compound, system, theory, remark, number of unpaired spins in the +1 charge state (4f electrons not counted), number of unpaired spins in the 0 charge state (4f electrons not counted), number of unpaired spins in the -1 charge state (4f electrons not counted)
C-type dysprosium(III) oxide, "Ce_Dy defect, on the 8a site with 6 O neighbours at a mean 2.28 Å", r2SCAN, the spin is unsure, 0.0, 1, 2